DFT results

α-Al2O3, N at an interstitial site, charge 0, spin 1/2, about C1 symmetry, nucleus: Al with 6 O at 1.72 to 1.98 Å, 2.51 Å from the atom with the most spin / r²SCAN on HSE06 geometries (remark: the isotropic part lacks core polarization) / a_iso(²⁷Al) 12.1 MHz / b(²⁷Al) = (A∥ − A_iso)/2 2.97 MHz